First-principles data

A (0 1 0) slab of Sc₄AlN₅ [Immm] (8.9 Å thick film) was studied in HSE03, where its E_vac − E_CBM equals 2.84 eV.
Within DFT-PBE, a (1 1 0) slab of zinc-blende SnGe (slab thickness 10.8 Å, H-passivated) is found to have an E_vac − E_CBM of 3.91 eV.
Within hybrid DFT (HSE06), a (1 1 0) slab of TiSnS₄ [Imma] (10.0 Å thick film) is found to have an E_vac − E_CBM of 5.07 eV.
A (0 1 0) slab of Sc₄InN₅ [Immm] (9.0 Å thick film) was studied in DFT-PBEsol, where its E_vac − E_CBM equals 3.26 eV.
A (10-10) slab of cadmium monosulfide (CdS) [P6₃/mmc] (6.6 Å thick film) was studied in DFT (LDA), where its E_vac − E_CBM equals 5.01 eV. When CdS (P63mc) is measured, the electron affinity is 432 kJ/mol (300 K).
Within DFT (r2SCAN), a (1 0 0) slab of hafnium(IV) oxide (HfO₂) [P4₂/nmc] (8.8 Å thick film) is found to have an E_vac − E_CBM of 1.56 eV. In experiments on HfO2 (phase not stated), the electron affinity is 2.5 eV.
A (0001) slab of scandium sesquioxide (Sc₂O₃) [R-3c] (9.6 Å thick film) was studied in DFT (r2SCAN), where its E_vac − E_CBM equals 3.78 eV.
The (110) surface of GeSiO4 [C2221] (15.0 Å film) was studied in DFT-PBE, where its E_vac − E_CBM equals 4.20 eV.
Within DFT-PBEsol, a (1 0 0) slab of hafnium titanate (HfTiO₄) [P-42₁m] (4.7 Å thick film) is found to have an E_vac − E_CBM of 4.11 eV.
Within DFT (r2SCAN), a sheet of ZrSnSSe3 [Cm] (1 layer) is found to have an E_vac − E_CBM of 5.24 eV.
A (11-20) slab of InAlPSb [R3m] (6.4 Å thick film) was studied in DFT-PBE, where its E_vac − E_CBM equals 4.75 eV.
Within rev-vdW-DF2, a sheet of H2NiO2 [P-3m1] (2 layers) is found to have an E_vac − E_CBM of 1.76 eV.
The (110) surface of chalcopyrite AgAlS2 [I-42d] (8.0 Å film) was studied in hybrid DFT (HSE06), where its E_vac − E_CBM equals 3.55 eV.
A nanosheet of GeBi₂Te₄ [R3m] (1 ML) was studied in rVV10 (remark: doubtful), where its E_vac − E_CBM equals 4.48 eV.
Within rVV10, a (1 0 0) slab of PbFCl-type SrFBr (6.3 Å thick film) is found to have an E_vac − E_CBM of 2.05 eV.
Within DFT-PBEsol, a (11-20) slab of Cd₃HgSeTe₃ [R3m] (4.5 Å thick film) is found to have an E_vac − E_CBM of 3.62 eV.